Calculated properties

compound, space group, case, functional, cell volume per atom [Å^3/atom]
GaNiZn2Sb2, P-4m2, 2 + 2 superlattice, DFT-PBEsol, 20